Computed values

ethanol on bare InAs(110), undissociated, 0.64 molecules/nm² by r2SCAN+rVV10 -> shortest O(adsorbate)-In(surface) bond length 2.34 Å, largest Δr(C–O) upon adsorption 0.025 Å, largest Δr(O–H) upon adsorption 0.016 Å
NO adsorbed on bare bixbyite-structured In₂O₃(111), undissociated, 0.56 molecules/nm² by r2SCAN+rVV10 (remark: a self-trapped state could be lower; the gap nearly closes, so it's sensitive to the cell and method) -> shortest O(adsorbate)-In(surface) bond length 2.33 Å, shortest N(adsorbate)-O(surface) bond length 1.29 Å, largest Δr(N–O) upon adsorption 0.087 Å